Calculated properties

## PdBrCl [Cc], -1% uniaxial strain along [100]
optB88-vdW results
calculated smallest direct gap: 1.060 eV